Simulation summary

formula & symmetry & case & functional & remark & result \\
\hline
TaBr4* → TaBr3* + Br* on the Si-terminated TaSi2(10-12) surface & - & - & harmonic transition-state theory on RPBE//rev-vdW-DF2 & the surface itself rearranges & log10(k_rev/s⁻¹) at 300 °C, per site at unit coverages 7.4 \\
wurtzite AlN & P63mc & 300 K, relaxation-time approximation & HSE06 (partly with r2SCAN force constants) + Boltzmann transport (3- and 4-phonon and isotope scattering) & - & phonon frequency at 10% cumulative lattice thermal conductivity 1.6 THz; phonon frequency at 50% cumulative lattice thermal conductivity 5.2 THz; phonon frequency at 90% cumulative lattice thermal conductivity 11 THz \\
W & Im-3m & free-standing 0.46 nm thick (111) film, 5 atomic layers, 300 K, current along [1-21] & RPBE on rescaled r2SCAN geometries & not checked against measurements; very sensitive to the Fermi level & ballistic conductance per unit width G/W 1.91 G₀/nm; ballistic conductance normalised to cross-sectional area 0.321 ×10¹⁵ S/m²; area-normalized ballistic conductance relative to bulk 0.376; conductivity ratio σ/σ_bulk assuming equal, constant relaxation times 0.132 \\
SiMe4 adsorbed on amorphous SiO2 with 4.1 OH per nm² & - & coverage 0.69 per nm², intact & HSE06-D3//r2SCAN+rVV10 & the same calculation in r2SCAN+rVV10 missed its lab check; one small patch, and a learned potential made the glass; the surface is metastable, as it has a lower form & adsorbate binding energy E_b (more negative = stronger binding) -0.74 eV \\